Calculations on YTaSi in I4/mmm with r2SCAN meta-GGA yield a nearest neighbours (Ta–Si) of 2.74 Å and a nearest neighbours (Y–Si) of 2.95 Å.